Simulation summary

formula & system & functional & remark & result \\
\hline
Si(100)-(2×1):Cl with one Cl on each dimer atom & etch step (*Si)2(*SiCl)Si• + F2(g) → (*Si)2(*SiCl)SiF + F(g) (the dangling bond taking F from F2), 1.18 nm² supercell & rev-vdW-DF2//r2SCAN+rVV10 & not checked against measurements; other bonds change too & reaction energy (from the separated reactants to the separated products) -3.60 eV \\
reaction IrO(EtCp)* → Ir(EtCp)* + O* on Ir(111) & - & r2SCAN+rVV10//rev-vdW-DF2 & this method puts whole depositions too far uphill & reaction energy (each species adsorbed separately) -0.34 eV \\
a-SiO$_{2}$ with an OH site density of 4.1 sites/nm² & reaction C5H13O3Si* + H* → C5H14O3Si at a full inhibitor layer of trimethoxy(propyl)silane (bound by Si(nPr)(OMe)3 + H* → SiC5H13O2* + CH4O; 2.8 per nm²), surface cell area 1.45 nm² & optB88-vdW//r2SCAN+rVV10 & r2SCAN+rVV10 missed its lab check on layers' densities and losses; one patch of a glass that a learned potential made; the slab has a lower form & reaction energy (to the adsorbed products) 2.55 eV; reaction energy (to the separated products) 3.84 eV; desorption energy of the gaseous product 1.29 eV \\
CH$_{3}$CCH* → CH$_{3}$C* + CH* on Al/Ni-terminated NiAl(110) & - & r2SCAN+rVV10//rev-vdW-DF2 & not checked against measurements & reaction energy (each species adsorbed separately) 0.72 eV \\
dissociation step *CH$_{3}$C(C)CC(CH)CH$_{3}$ → *CH$_{3}$C(C)CH + *CH$_{3}$CC on the (10-11) facet of Ru & - & RPBE//rev-vdW-DF2 & not checked against measurements & reaction energy (each species adsorbed separately) -0.58 eV \\
the reaction MoH2(Cp)* → MoH(Cp)* + H* on Mo(321) & - & rev-vdW-DF2 & this method puts whole depositions too far uphill & reaction energy (each species adsorbed separately) -0.13 eV \\
splitting of Al(CH3)Cl2* into co-products AlCl2* and CH3* on the (211) face of rhodium & - & rev-vdW-DF2 & this method puts whole depositions too far uphill & reaction energy (each species adsorbed separately) -0.52 eV \\
the reaction Al(N(CH3)2)Cl2* → AlCl2* + N(CH3)2* on Al-terminated Al3Ti(110) & - & RPBE//rev-vdW-DF2 & this method puts whole depositions too far uphill & reaction energy (each species adsorbed separately) 0.21 eV \\